First-principles data

Within DFT-r2SCAN, Ag2Mo3O9(SeO3) in P21/c is found to have a ΔH$_{f}$ of -1.56 eV/atom.

tetragonal CaZnF$_{4}$ in I4$_{1}$/amd, tetragonal was studied in DFT-r2SCAN, where its ΔH$_{f}$ equals -3.34 eV/atom.

tetragonal NiRh$_{2}$Cu in I-4m2, tetragonal was studied in DFT-r2SCAN, where its ΔH$_{f}$ equals 0.05 eV/atom.

Within r²SCAN+rVV10, monoclinic C$_{13}$H$_{12}$O$_{6}$ in P2$_{1}$, monoclinic is found to have a ΔH$_{f}$ of -0.35 eV/atom.

Within r²SCAN+rVV10, monoclinic AgP$_{2}$Se$_{6}$ in C2/c, monoclinic is found to have a ΔH$_{f}$ of -0.01 eV/atom.

Hf3MnRu4 in P4/mmm was studied in DFT-r2SCAN, where its ΔH$_{f}$ equals -0.65 eV/atom.

Within DFT-r2SCAN, orthorhombic Rb$_{3}$IO$_{5}$ in Cmcm, orthorhombic is found to have a ΔH$_{f}$ of -1.24 eV/atom.

Within DFT-r2SCAN, orthorhombic PrGa in Cmcm, orthorhombic is found to have a ΔH$_{f}$ of -0.69 eV/atom.